Calculated properties

Calculations on SnIn₅Ba₅ (#187) with r²SCAN yield a permittivity at 633 nm (ε1) of -0.90 and a permittivity at 633 nm (ε2) of 20.